Computed values

| compound | symmetry | system | method | remark | Mg off-site displacement Δr [Å] |
|---|---|---|---|---|---|
| AlSb | F-43m | Mg on Al's site, charge -1 | r²SCAN | - | 0.00 |
| zinc-blende Ge0.5Si0.5 | - | Mg-on-Ge substitution (Mg_Ge), ordered supercell, q = 0, 2 unpaired spins | r²SCAN | rough, as its electronic state depends on the k-points | 0.00 |